Computed values

crystal, symmetry, case, method, remark, electron effective mass [m_e], expt.
AgBiSbI, R3m, -, r2SCAN+D4, doubtful: the gap is so narrow that the bands may be inverted, 0.23, -
Ba3ZrTi2O9, "P4/mmm, No. 123", -, optB88-vdW, -, 0.65, -
BaPb3Al2Ta2O12, I4mm, -, GGA-PBEsol, doubtful, 0.41, -
MoSSe, -, "ultrathin sheet, +1.5% uniaxial strain in its plane, at right angles to a shortest lattice vector", GGA-PBEsol, -, 0.51, -
KBiO2, "R-3m, No. 166", at 7.5 GPa, r2SCAN+D3(BJ), -, 0.35, -
ZrPtS2Se2, -, "ultrathin sheet, +1.5% uniaxial strain along a shortest lattice vector", GGA-PBEsol, -, 0.42, -
Ba2TiSnO6, Pmm2, -, GGA-PBEsol, -, 0.35, -
Li2AuCl3, P-3m1, -, GGA-PBE, -, 0.48, -
cubic caesium tin bromide, "Pm-3m, No. 221", -1% biaxial strain in the (110) plane, GLLB-SC, doubtful: the result may have an error that comes from the set-up or the analysis, 0.16, -
tungsten sulfide selenide, -, "ultrathin sheet, +0.75% uniaxial strain along a shortest lattice vector", GGA-PBE, -, 0.32, -
Sb2SeTe2, -, "ultrathin sheet, +1% uniaxial strain along a shortest lattice vector", GGA-PBEsol, -, 0.10, -
dibismuth tritelluride, "R-3m, No. 166", -0.75% biaxial strain in the (0001) plane, LDA, doubtful: the gap is so narrow that the bands may be inverted, 0.07, "unstrained Bi2Te3 (tetradymite, R-3m): electron mass 0.58 m_e (density-of-states)"
InGa4BN6, P3m1, -, GGA-PBEsol, -, 0.19, -
Lu2ScAlO6, "P-6m2, No. 187", -, LDA, -, 0.81, -
lanthanum yttriate, "P3m1, No. 156", at 10 GPa, GGA-PBE, -, 1.02, -
Mg2SnGeO6, R3, -0.5% biaxial strain in the (0001) plane, GGA-PBE, -, 0.31, -